Calculated properties

We ran r²SCAN on BaPd4Sn2 (I4/mcm) and found that its mean Bader charge (Ba) is 1.27 e, its mean Bader charge (Pd) is -0.53 e and its mean Bader charge (Sn) is 0.42 e.

When LiBa₂UTe₅ (Cmc2₁, No. 36) is calculated with r²SCAN+rVV10, the electron density of states mass is 3.5 m_e, the effective density of conduction states at 300 K is 1.7e+20 per cm³, the distance to the next conduction band of its spin is 0.00 eV, the hole mass is 1.2 m_e, the hole density of states mass is 1.1 m_e and the effective density of valence states at 300 K is 2.8e+19 per cm³.

We ran r²SCAN + spin-orbit coupling on SrMnRuP₂ (I4̄m2, No. 119) and found that its magnetic anisotropy constant is 0.23 MJ/m³ and its magnetic anisotropy energy is 0.13 meV per magnetic atom.

We ran HSE06 on MnSc₂VO₆ (P1, No. 1) and found that its computed least direct gap is 2.56 eV.

When Li6MnFe(CO3)2(PO4)2 (Pm) is calculated with r²SCAN+U, the nearest neighbours (C–O) is 1.27 Å, the nearest neighbours (P–O) is 1.52 Å, the nearest neighbours (Li–O) is 1.86 Å, the nearest neighbours (Fe–O) is 2.03 Å and the nearest neighbours (Mn–O) is 2.06 Å.

We ran r²SCAN+rVV10 on GaSnBr₃ (R3c, No. 161) and found that its field gradient Vzz (Ga) is -1.11 ×10²¹ V/m², its field gradient's asymmetry (Ga) is 0.00, its quadrupole coupling size (Ga) is 4.57 MHz, its highest NQR line (Ga) is 2.28 MHz, its field gradient Vzz (Sn) is -9.27 ×10²¹ V/m² and its field gradient's asymmetry (Sn) is 0.00.

We ran r²SCAN+rVV10 on C₂₄H₂₀N₂O₁₀ (P1, No. 1) and found that its electron density of states mass is 5.8 m_e, its effective density of conduction states at 300 K is 3.5e+20 per cm³, its distance to the next conduction band is 0.14 eV, its hole mass is 23 m_e, its hole density of states mass is 12 m_e and its effective density of valence states at 300 K is 9.9e+20 per cm³.

We ran r²SCAN on Zr₈C₃ON₃ (R3̄m, No. 166) and found that its reflectance (450 nm) is 31 %, its reflectance (550 nm) is 53 %, its reflectance (633 nm) is 60 % and its reflectance (650 nm) is 60 %.

When LaMnAs₂ (I4/mmm, No. 139) is calculated with r²SCAN, the formation energy is -1.06 eV per atom.

We ran r²SCAN shifted to the HSE06 gap on distrontium diborate (Immm, No. 71) and found that its refractive index at long wavelengths is 1.57, its electronic permittivity is 2.48, its refractive index at 589 nm is 1.59, its birefringence at long wavelengths is 0.063, its birefringence at 589 nm is 0.066 and its Abbe number is 60.

We ran r²SCAN on CaTi₂O₅ (Pmmn, No. 59) and found that its quadrupole coupling size (Ti) is 10.6 MHz and its highest NQR line (Ti) is 2.17 MHz.

We ran r²SCAN on LaNiAsN (P4/nmm) and found that its electrons per atom (filled shells, La 5d) is 1.7, its band centre from the Fermi level (filled shells, La 5d) is -3.39 eV, its electrons per atom (filled shells, La 4f) is 0.2, its band centre from the Fermi level (filled shells, La 4f) is -2.42 eV, its electrons per atom (filled shells, Ni 3d) is 8.9 and its band centre from the Fermi level (filled shells, Ni 3d) is -2.24 eV.

When Ag₄Zn₂In (P1, No. 1) is calculated with r²SCAN, the plasma frequency is 6.87 eV, the rms Fermi velocity is 10.5 ×10⁵ m/s, the resistivity times mean free path is 11.6 ×10⁻¹⁶ Ω m², the lowest plasma frequency is 6.48 eV, the highest plasma frequency is 7.26 eV and the resistivity times mean free path along best axis is 10.5 ×10⁻¹⁶ Ω m².

We ran r²SCAN on Cs₄AgCd₃F₁₂ (I4/mmm, No. 139) and found that its nearest neighbours (Ag–F) is 2.10 Å, its nearest neighbours (Cd–F) is 2.20 Å and its nearest neighbours (Cs–F) is 3.15 Å.

When Sc₃Au₂Zn₉ (Immm, No. 71) is calculated with r²SCAN, the mean Bader basin volume (Sc) is 12.1 Å³, the mean Bader basin volume (Au) is 22.6 Å³ and the mean Bader basin volume (Zn) is 16.8 Å³.

When AgBi₂ (C2/m, No. 12) is calculated with r²SCAN+rVV10, the nearest neighbours (Ag–Bi) is 2.98 Å.

We ran r²SCAN on ordered Ba₀.₇₅Sr₀.₂₅Au (Im3̄m, No. 229) and found that its volume is 30.7 Å³ per atom.

When FeNiP (I4̄m2, No. 119) is calculated with r²SCAN, the absorption of a small sphere in water (400 to 700 nm) is 16 μm²/μm³ and the absorption of a small sphere in water (700 to 1350 nm) is 4.4 μm²/μm³.

We ran r²SCAN+rVV10 on ScTe₂ (C2/m, No. 12) and found that its elastic constant (C44) is 33.8 GPa, its elastic constant (C55) is 31.3 GPa, its elastic constant (C66) is 16.8 GPa, its elastic constant (C15) is -1.9 GPa, its elastic constant (C25) is 5.6 GPa and its elastic constant (C35) is 8.1 GPa.

We ran r²SCAN on V₆RuGa (Pm3̄, No. 200) and found that its shear modulus is 91.2 GPa, its Young's modulus is 239 GPa, its Poisson ratio is 0.31, its density is 7.42 g/cm³, its hydrostatic bulk modulus is 212 GPa and its universal anisotropy index is 0.26.

We ran r²SCAN+U on HgFePuO₆ (P3̄1c, No. 163) and found that its magnetisation is 0.59 T.

When C₁₀H₆O₄ (P2₁/c, No. 14) is calculated with r²SCAN+rVV10, the mean Bader basin volume (C) is 9.4 Å³, the mean Bader basin volume (H) is 5.5 Å³ and the mean Bader basin volume (O) is 15.9 Å³.

We ran r²SCAN+U on BaCu2Si2O7 (Pnma) and found that its quadrupole coupling size (Cu) is 47.1 MHz, its highest NQR line (Cu) is 24.0 MHz, its field gradient Vzz (Si) is 2.92 ×10²¹ V/m² and its field gradient's asymmetry (Si) is 0.60.

We ran r²SCAN on Ti₈FeRh₃ (P4/mmm, No. 123) and found that its bulk modulus is 141 GPa.